{"compound": "hydroxylated (101) face of α-cristobalite SiO₂ with 4.9 OH nm⁻² present as single silanols", "system": "band of the bend of OH bonded to Hf (one mode per cell) at the reacting site before the step O-Hf(C5H5)(NMe2)(OH)* + H2O → O-Hf(C5H5)(OH)2* + HNMe2 (earlier: HfCp(NMe2)3 binds at O-H and loses NMe2 as HNMe2, then H2O replaces the grafted group's NMe2 with OH, releasing HNMe2), 1.6 nm² surface cell", "method": "rev-vdW-DF2", "remark": "such values missed their lab check in r2SCAN+rVV10; less sure, as it couples to atoms that were held", "harmonic wavenumber [cm-1]": 735}